Task: estimate the MACE-MPA-0 (machine-learned potential) result for MnFeB8 (space group P2/m).
Answer: bulk modulus B 241 GPa

Task: estimate the DFT-PBE result for wurtzite InP.
Answer: bulk modulus B 61 GPa
In the lab, InP (cubic, F-43m) shows a bulk modulus of 71 GPa.

Task: estimate the PET-OMAD-S (machine-learned potential) result for PdSi (space group #198).
Answer: bulk modulus B 170 GPa

Q: What does DFT (LDA) give for Cu (space group Fm-3m)?
A: The bulk modulus B is 186 GPa.
In the lab, it shows a bulk modulus of 133 GPa (fcc).

Q: What does MACE-MPA-0 (machine-learned potential) give for Ta₄C (space group #221)?
A: The bulk modulus B is 258 GPa.

Task: estimate the DFT-PBEsol result for GeSe₂ (space group #122) (remark: doubtful: it relaxed to a cell whose proportions differ from the given one's by over 8%).
Answer: bulk modulus B 18 GPa

Task: estimate the PET-OMat-S (machine-learned potential) result for Tl₃Ru (space group #136).
Answer: bulk modulus B 67 GPa

Q: What does MACE-MPA-0 (machine-learned potential) give for Ge₃Si₅C₄ (space group #6) (remark: doubtful: it relaxed to a cell whose proportions differ from the given one's by over 8%)?
A: The bulk modulus B is 121 GPa.

Task: estimate the DFT-PBE result for Zn₃SeTe₂ (space group #119).
Answer: bulk modulus B 44 GPa

Task: estimate the DFT (LDA) result for Ga₂PAs (space group #156).
Answer: bulk modulus B 82 GPa

Task: estimate the PET-OMat-S (machine-learned potential) result for V₂HfO₆ (space group #21).
Answer: bulk modulus B 12 GPa

Q: What does SevenNet-0 (machine-learned potential) give for Sc₂O₂Se (space group #119)?
A: The bulk modulus B is 113 GPa.